Simulation summary

PBEsol+D3 run on Cl2SeZn2 (space group P-3m1, No. 164) finished: cell volume per atom = 19.4 Å3/atom
r²SCAN run on Pt5Rh (space group C2/m, No. 12), under uniaxial strain of +1.2% in the [100] direction finished: unit-cell edge length a = 12.22 Å, cell length b = 2.757 Å, c-axis length = 5.520 Å, volumetric mass density = 19.80 g/cm3, mean nearest-neighbour distance = 2.740 Å, min. Pt–1NN distance = 2.732 Å
optB88-vdW run on CuNbPt (space group P-6m2, No. 187) finished: computed bandgap = 0.00 eV
GGA-PBEsol run on As3SbSn2Zn2 (space group C2, No. 5) finished: wavenumber of the lowest-lying optical phonon at the Brillouin zone centre (negative if imaginary) = 53.71 cm⁻¹
DFT-LDA run on MgPbSe2 (space group Pmn21, No. 31) finished: cell volume per atom = 25.2 Å3/atom
OFR2 run on MgYPdCu (space group F-43m) finished: formation energy = -0.46 eV atom⁻¹
HSE run on CHf2N3Ti2 (space group P-3m1, No. 164) finished: wavenumber of the lowest-lying optical phonon at the Brillouin zone centre (negative if imaginary) = 112.3 cm⁻¹
HSE run on Ca4N6NbTa (space group C2, No. 5) finished: formation energy = -1.26 eV atom⁻¹